Crystal, Space group, Functional, Bulk elastic modulus [GPa]
Fr8ZrTiTe8, "Amm2, no. 38", PET-MAD-S 1.6 (machine-learned potential), 9